First-principles data

crystal; symmetry; functional; result
LiBa2ReN4; P21/m; r2SCAN; "DOS effective mass m_d* of the conduction band 0.93 m_e; effective density of states at the conduction band edge at 300 K 2.3e+19 cm⁻³; E_CB2 − E_CB1 1.02 eV; m_h 4.5 m_e; m_dh* 8.1 m_e; N_v at 300 K 5.8e+20 cm⁻³"
Ag6AtCl5; C2/m; r2SCAN; "DOS effective mass m_d* of the conduction band 0.24 m_e; effective density of states at the conduction band edge at 300 K 2.9e+18 cm⁻³; E_CB2 − E_CB1 2.73 eV; m_h 0.96 m_e; m_dh* 2.0 m_e; N_v at 300 K 7e+19 cm⁻³"
NbHTe2; R3m; r²SCAN+rVV10 shifted to the HSE06 gap; "RI at 589 nm (polarization ⊥ c) 5.08; c-axis refractive index at 589 nm 4.04"
cesium yttrium molybdenum oxide (CsYMo2O8); P2/c; r²SCAN shifted to the HSE06 gap; "threshold energy for direct absorption of 1 per micrometer 5.30 eV; calculated absorption threshold measured from the band-gap energy 0.28 eV; threshold energy for direct absorption of 10 per micrometer 5.48 eV; linear absorption coefficient (direct transitions, 589 nm) 0.00 per μm; ideal solar cell efficiency for a 0.5 μm thick absorber with direct absorption only 0.0 %"
Lu2SiO5; P21/c; r2SCAN; "elastic stiffness constant C44 83.8 GPa; elastic stiffness constant C55 23.6 GPa; elastic stiffness constant C66 80.2 GPa; elastic stiffness constant C15 -9.9 GPa; elastic stiffness constant C25 -4.4 GPa; elastic stiffness constant C35 -31.5 GPa"
platinum indium telluride (Pt2InTe3); P-3m1; r²SCAN+rVV10; "Pt 5d orbital occupancy per atom 8.8; mean energy of the filled platinum 5d states measured from the Fermi level -4.13 eV; In 5s orbital occupancy per atom 1.6; mean energy of the filled indium 5s states measured from the Fermi level -4.97 eV; In 5p orbital occupancy per atom 1.6; Te 5s orbital occupancy per atom 1.8"
Nb6MnSn; Pm-3; r2SCAN; "bare intraband plasma frequency ħω_p 2.89 eV; lowest plasmon energy ħω_pl 19.30 eV; plasmonic figure of merit −ε′/ε″ at 633 nm 0.31; solar absorptance of an opaque sample 35 %; T_vis of a 10 nm film 17 %; average interband ε₂ between 800 and 2500 nm 68"
Sn4TeS3; Pm; r²SCAN+rVV10; "calculated direct band gap deformation potential ∂E_g,dir/∂ln V 2.02 eV; bulk modulus (K) 29.2 GPa"